First-principles data

Na replacing Li (NaLi) in rhombohedral Bi1 Br6 Cs1 Li2 [R-3] (1/6 substitution) was studied in PET-OMat-S (machine-learned potential), where its substitution energy E_sub equals -0.05 eV.
Within r²SCAN+SOC, Hf substituting for Zr (site 2 of 2) in Zr4GaN2S [P-6m2] (1 in 16) is found to have a substitution energy E_sub of 0.13 eV.
F replacing O (FO) (site 1 of 3) in orthorhombic Fe4 O11 Sr4 [Cmmm] (1/22 substitution) was studied in GGA-PBEsol (remark: not the ground state), where its substitution energy E_sub equals -1.33 eV.
Within GGA-PBEsol, Si replacing C (SiC) in tetragonal B1 C1 Rh1 Y1 [P4/nmm] (1/8 substitution) (remark: doubtful) is found to have a substitution energy E_sub of -0.06 eV.
P substituting for O (site 3 of 7) in Al2Ti2GeO9 [C2/m] (1 in 18) was studied in MACE-MPA-0 (machine-learned potential), where its substitution energy E_sub equals 4.45 eV.
Re replacing Ta (ReTa) (7-fold site) in orthorhombic B4 Ta3 [Immm] (1/15 substitution) was studied in rev-vdW-DF2 (remark: doubtful: it includes the strain energy of another functional's geometry), where its substitution energy E_sub equals 1.56 eV.
Cu replacing Mn (CuMn) in Cu2Sb-type MnAlGe (1/8 substitution) was studied in TM (remark: doubtful: it includes the strain energy of another functional's geometry), where its substitution energy E_sub equals 1.06 eV.
Within GGA-PBEsol, As substituting for N (site 5 of 6) in Sc2GaAl3N6 [P3m1] (1 in 24) (remark: doubtful) is found to have a substitution energy E_sub of 6.04 eV.